With PET-OMat-S (machine-learned potential), we obtain for Ta5Mo4 [I4/mmm] a bulk modulus B of 218 GPa.